Calculations on a single NO molecule on a pristine freestanding hexagonal SiO2 bilayer with r2SCAN+rVV10 (remark: r2SCAN+rVV10 missed its lab check on the few such cases measured) yield a transition-state energy ETS for crossing the membrane, relative to the free gas of 0.39 eV, an adsorption energy (in its physisorption well on the way out, negative if bound) of -0.148 eV, an adsorption energy (in its physisorption well on the way in, negative if bound) of -0.116 eV, an energy at the minimum within the aperture relative to the separated gas and sheet of -0.196 eV, a barrier to pass through the sheet from its deepest physisorption well of 0.54 eV and a barrier from the energy minimum inside the pore to the highest point along the translocation pathway of 0.59 eV. With r2SCAN+rVV10, we obtain for one Ar atom on free-standing graphene with a divacancy whose 4 rim atoms are replaced by O (remark: r2SCAN+rVV10 missed its lab check on the few such cases measured) a transition-state energy ETS for crossing the membrane, relative to the free gas of 5.73 eV, a physical adsorption energy (negative = energetically favorable) of -0.124 eV and a permeation barrier from the physisorbed state of 5.85 eV.